Computed values

PBEsol on HSE06 geometries run on HfZrO4 (hafnium zirconate) in Pc, monoclinic, pair made of Ta incorporated on the Hf sublattice and F incorporated on the O sublattice (Ta(Hf)–F(O)), polar orthorhombic phase, Hf and Zr in alternate (001) planes, charge -1, spin 1/2, on the O site with 2 Hf and 2 Zr at a mean 2.19 Å, about C1 symmetry, nucleus: O with 2 Zr at 2.04 to 2.21 Å and 1 Hf at 2.11 Å, 3.56 Å from the atom with the most spin (remark: this charge is never the stable one) finished: ¹⁷O A_iso = -8.13 MHz, uniaxial hyperfine constant b of the oxygen-17 nucleus (A∥ = a + 2b) = -2.72 MHz, ¹⁷O quadrupole coupling constant = 1.21 MHz, site spin magnetisation (Voronoi-cell integration) = 0.038 electrons
HSE06-D3(BJ)//r2SCAN+rVV10 run on LiF(100) surface, ligand transfer F* + CH3COCl → Cl* + CH3COF, which hands Cl to a top Li atom (originally bonded to 5 F), 1.18 nm² supercell (remark: r2SCAN+rVV10 missed its lab check on barriers; a lower path may exist; the saddle may be that of another motion) finished: Ea from the adsorbed state = 1.27 eV, ETS relative to the separated reactants = 0.77 eV, energy barrier of the back reaction from the adsorbed products = 1.33 eV, overall energy barrier, desorption included (largest energy rise from any state to any later state) = 1.27 eV
rev-vdW-DF2 run on reaction Pt(CH3)2(CO)2* → Pt(CH3)(CO)2* + CH3* on Si-terminated PtSi(011) (axes b < a < c) precovered with 5.7 Cl per nm², supercell area of 1.58 nm² finished: Pt-C bond length in the transition state (breaking bond) = 2.41 Å, magnitude of the TS imaginary frequency with the slab atoms held fixed = 412 cm-1, total net Bader charge of the adsorbed species in the TS geometry = 0.11 e, ZPE correction to Ea,fwd = -0.03 eV
rev-vdW-DF2//r2SCAN+rVV10 run on aniline adsorbed on Si(100)-(2×1), with one Br on each dimer atom, coverage 0.85 per nm², intact (remark: not checked against measurements) finished: electronic adsorption energy ΔE_ads, exothermic negative = -0.42 eV